Calculated properties

## hexagonal FeRe3 in No. 194, in the Mn3Fe lattice
DFT (PBEsol) results
computed band gap: 0.00 eV